Calculated properties

hexagonal B4 Hf1 Ir3 [P6_3/m], r2SCAN structure by r2SCAN + Boltzmann transport with a constant mean free path (remark: this method missed its lab check; so anisotropic that a polycrystal's value can lie far from the mean) => effective carrier density derived from the magnitude of the averaged Hall coefficient at 295 K 1.38 ×10²² cm⁻³, μH(295 K) per nm of mean free path 2.27 cm² V⁻¹ s⁻¹
clean CoSi2(111) surface with Si–Co–Si trilayer termination, C atom (bonded to 2 H and 2 C; one of 2 alike) of intact adsorbed BuSH, coverage 0.91 per nm² by r2SCAN on r2SCAN+rVV10 geometries (remark: the hole is probably overscreened in this small cell) => Bader charge of C with the core hole (hole charge included) -1.07 e, Bader electron gain ΔN of the adsorbate in response to core ionization (overestimates the transferred charge) 0.33
vacant Al site on the (111) surface of cubic L12 Al3Zr with mixed Al/Zr termination, ideal cut by r2SCAN + transition-state theory with r2SCAN vibrations (remark: this method missed its lab check on pure metals' adatoms) => log10 of the single-defect diffusivity in cm² s⁻¹ at 300 °C -12.5, log10 of the mass-transfer surface diffusivity δs·Ds in cm^3/s at 100 °C, stoichiometric composition -49.4, log10 of the mass-transfer surface diffusivity δs·Ds in cm^3/s at 300 °C, stoichiometric composition -35.4, log10 of the mass-transfer surface diffusivity δs·Ds in cm^3/s at 400 °C, stoichiometric composition -31.5
amorphous SiO2 with 4.1 OH/nm², reaction O-H* + (O)2Zr(NMe2)2* → (O)3Zr(NMe2)* + HNMe2 (later ligand exchange; following O-H* + Zr(NMe2)4 → O-Zr(NMe2)3* + HNMe2 and then O-H* + O-Zr(NMe2)3* → (O)2Zr(NMe2)2* + HNMe2; the grafted Zr is bonded to two O of the surface), 1.45 nm² cell by HSE06-D3(BJ)//r2SCAN+rVV10 (remark: not checked against measurements; may be largely strain; one patch of a glass that a learned potential made) => reaction energy to the separated products 0.30 eV, ΔE_rxn (adsorbed products, before desorption) -0.69 eV, energy needed to release the adsorbed product into the gas phase 0.99 eV
fluorinated β-Ga2O3(010), with 11.6 F per nm², ligand transfer F* + CCl4 → Cl* + CFCl3, which hands Cl to a top Ga atom (originally bonded to 3 F and 2 O), 1.37 nm² cell by ωB97M-V//r2SCAN+rVV10 (remark: r2SCAN+rVV10 missed its lab check on barriers; includes a rearrangement after desorption; the saddle may be that of another motion; the surface is metastable, as it has a lower form) => effective activation energy Ea,eff (largest uphill climb from any state to a later one, desorption included) 0.62 eV
Os [P63/mmc], free-standing 1.51 nm thick (0001) film, 7 atomic layers, 300 K, current along [11-20] by RPBE on rescaled r2SCAN geometries (remark: not checked against measurements) => ballistic conductance per unit width at E − EF = -0.2 eV 25.1 G₀/nm, ballistic conductance per unit width at E − EF = -0.1 eV 25.4 G₀/nm, ballistic conductance per unit width at E − EF = +0.1 eV 27.2 G₀/nm, ballistic conductance per unit width at E − EF = +0.2 eV 27.2 G₀/nm
amorphous Al2O3 with 7.2 OH/nm², reaction [C2H5O]* + Ru(tmm)(CO)3 → [C2H5O]Ru(tmm)(CO)2* + CO (Ru(tmm)(CO)3 = tricarbonyl(trimethylenemethane)ruthenium) at a full inhibitor layer of ethanol (bound by EtOH + OH* → C2H5O* + H2O; 5.4 per nm²), 1.11 nm² cell, gas at 10 Pa by transition-state theory on r2SCAN+rVV10 (remark: not checked against measurements; one patch of a glass that a learned potential made; the slab has a lower form; with estimated vibrations) => log10 of the net rate per site in s⁻¹ at 150 °C, for this reaction in the absence of competing ones -20.6, log10 of the net rate per site in s⁻¹ at 250 °C, for this reaction in the absence of competing ones -17.0, log10 of the net rate per site in s⁻¹ at 350 °C, for this reaction in the absence of competing ones -14.5
gas-phase dissociative ionization e⁻ + Ti(CF3)(OMe)3 → Ti(OMe)3 + CF3⁺ + 2 e⁻ by ωB97M-V//ωB97X-D3(BJ) (remark: not checked against measurements) => thermochemical threshold at 0 K 11.49 eV
InGaZnO4 quenched into the amorphous state at 3 K ps⁻¹, O atom (of a hydroxyl; neighbours Ga at 1.96 Å (which has 5 O), In at 2.40 Å (6 O), In at 2.53 Å (4 O), In at 2.57 Å (6 O); H at 1.026 Å; 1.03 Å from the defect) at interstitial H (charge -1; as a hydroxyl; nearest metals In at 2.3 Å, Ga at 2.5 Å, In at 2.5 Å, Ga at 2.8 Å and Zn at 3.0 Å) by LAK ΔSCF on r2SCAN geometries (remark: a learned potential made the glass; metals trap two of the electrons, and in HSE06 such forms are almost never as stable as charge +1; without the cell's charged background, about 0.2 eV higher per unit of positive charge) => core-electron binding energy shift ΔCEBE of O 1s from the O mean in the defect-free film 0.82 eV
amorphous fluorinated silicon oxide (SiOF) with 7 at.% fluorine (simulation cell Si36F8O68), one HCl molecule by transition-state theory on r2SCAN on r2SCAN+rVV10 geometries (remark: not checked against measurements; the glass is a bond-switching model; may hold only below about 10^5 Pa; uncertain by an order of magnitude or more; a real film may be far more permeable) => log10 of the permeation coefficient in mol/(m·s·Pa) (low-pressure limit, 25 °C, median of 5 cells) -30.8
Si0.5Ge0.5(100)-(2×1), with one H on each dimer atom, etch step (*Ge)(*GeH)(*Si)SiH + HF(g) → (*Ge)(*Si)SiHF + *GeH2 (HF breaking the Si-Ge dimer bond), at a site where one Si atom starts bonded to H at 1.49, Si at 2.36, Ge at 2.40, Ge at 2.45 Å, 1.22 nm² cell by transition-state theory on HSE06-D3(BJ)//r2SCAN+rVV10 (remark: r2SCAN+rVV10 missed its lab check on barriers; one random arrangement of the alloy) => base-10 logarithm of the forward rate per unoccupied site in s⁻¹, from the gas at 1 Torr, 25 °C -19.1, base-10 logarithm of the forward rate per unoccupied site in s⁻¹, from the gas at 1 Torr, 250 °C -9.4, base-10 logarithm of the forward rate per unoccupied site in s⁻¹, from the gas at 1 Torr, 600 °C -4.2, log10 of the surface reaction rate constant in s⁻¹ at 25 °C, from the adsorbed state -12.8, log10 of the surface reaction rate constant in s⁻¹ at 250 °C, from the adsorbed state -2.1
tetragonal P42/nmc ZrO2 with Al substituting 6.25% of the cation sites and charge-compensating vacancies on 1.56% of the O sites, clamped to the polar phase's (111) plane at -1% biaxial strain, in its own lowest orientation, one quasi-random Zr30Al2O63 cell by HSE06 on r2SCAN+rVV10 geometries (remark: not checked against measurements; the polar phase is strongly distorted) => HOMO offset relative to the polar Pca2_1 film, with levels aligned at the anions -0.14 eV, conduction band minimum relative to that of the polar Pca21 film (aligned at the anions) 0.07 eV